[the study of a defect (r2SCAN+rVV10, against HSE06's band edges)] Sn₂BeMgAs₄ [No. 82], Ni interstitial defect: E_form (mid-gap Fermi level, growth conditions favoring the defect) = 1.66 eV, energy to form the interstitial from its elemental reservoir at a mid-gap Fermi level = 1.12 eV
[the study of a defect (r2SCAN, against HSE06's band edges)] Al₄C₂SeS [No. 82], Ca substitutional on Al: E_form (mid-gap Fermi level, growth conditions favoring the defect) = 4.43 eV